## NiAs-type MgS
DFT-r2SCAN results
ΔE_f: -1.65 eV/atom
measured: MgS (Fm-3m): formation enthalpy -346 kJ/mol (298.15 K)

## HfCs2Se2S (Cmcm)
r²SCAN+rVV10 results
ΔE_f: -1.65 eV/atom

## GaSe (C2/m)
r²SCAN+rVV10 results
ΔE_f: -0.60 eV/atom
measured: GaSe (phase not stated): formation enthalpy -38 kcal/mol (298 K)

## RhMg2H6 (I4/m)
DFT-r2SCAN results
ΔE_f: -0.27 eV/atom